First-principles data

Ca2CdSb2 (Pnma), (110) face, d_slab = 7.7 Å by hybrid DFT (HSE06) → electron affinity 3.24 eV